{"compound": "a-InGaZnO4 (6.9 OH/nm²)", "system": "band of the Al-O stretch of O bonded to Al and two Zn (one mode per cell) at the reacting site after the step O-H* + O-AlCl2* → (O)2AlCl* + HCl (earlier: AlCl3 monomer binds at O-H and loses Cl as HCl), 1.2 nm² cell", "method": "r²SCAN+rVV10", "remark": "one small patch, and a learned potential made the glass; other bonds also changed, which the equation doesn't show; the product may have lower forms", "mean length of the stretching bonds [Å]": 1.733, "Cartesian force constant between the bond's two atoms (along the bond) [eV/Å²]": 18.5, "share of the named motion in the band [%]": 31}
{"compound": "oxygen interstitial defect in amorphous In-Ga-Zn oxide of metal composition In:Ga:Zn = 1:2:1", "system": "at a site where it rests at charge 0 as a peroxide ion, with O bonded to Ga at 1.87 Å, Zn at 2.22 Å, and O bonded to Zn at 1.96 Å, In at 2.15 Å, Fermi level at the conduction band minimum, against ½O2", "method": "HSE06 (relaxed in HSE06)", "remark": "a learned potential made the glass; not checked against measurements, and a related check on crystals missed; one site in one model; includes a lasting rearrangement of the glass", "formation energy (charge -1) [eV]": 0.36, "formation energy (charge -2) [eV]": -1.17}